First-principles data

[MACE-MPA-0 (machine-learned potential)] NbAlPbLaO6 in P4/nmm, No. 129: V/N = 12.6 Å3/atom
[DFT-PBE] Co3Pd5Ni2 in P3m1, at 7.5 GPa: dilatation ΔV/V = -3.742 %
[MACE-MPA-0 (machine-learned potential)] rhombohedral Bi, -3% uniaxial strain along [1-100] (remark: doubtful: it relaxed to a cell whose proportions differ from the given one's by over 8%): elastic strain energy = 1.889 meV atom⁻¹, uniaxial stress (+ tensile, − compressive) = -0.557 GPa
[PET-MAD-S 1.6 (machine-learned potential)] Nb2CN in Imm2, No. 44, -1.5% biaxial strain in the (010) plane: elastic strain energy = 8.615 meV atom⁻¹, mean in-plane normal stress in the tension-positive convention = -8.493 GPa
[PET-MAD-S 1.6 (machine-learned potential)] PbSnSi in P3m1, No. 156: V/N = 31.6 Å3/atom
[PBE+D3(BJ)] ZrPtS4 in P2/m, -4.5% biaxial strain in the (100) plane: V/N = 18.6 Å3/atom
[GW (G₀W₀@PBE)] InPS2Te2 in C2, No. 5, -3% biaxial strain in the (001) plane: calculated bandgap = 0.76 eV
[PET-OMAD-S (machine-learned potential)] Al3As2Sb in I-4m2, No. 119: V/N = 24.9 Å3/atom
[revPBE] Cu2AgPd in P4/mmm, No. 123 (remark: doubtful): average Fermi velocity = 8.373 10⁵ m/s
[DFT (LDA)] MgSi2O4 in Imma, No. 74: electron band mass = 0.57 mₑ
[DFT-PBEsol] smithsonite (ZnCO3) in R-3c, No. 167, +1.6% biaxial strain in the (0001) plane (remark: doubtful: two programs disagree under PBEsol): harmonic mean of the directional hole effective masses = 1.686 mₑ
[GFN1-xTB (tight binding)] VMoW2S8 in Pmm2, No. 25: DOS within ~0.4 eV of EF = 0.384 states/eV per atom, Voigt–Reuss–Hill shear modulus = 26.05 GPa, modulus of elasticity (Hill average) = 67.05 GPa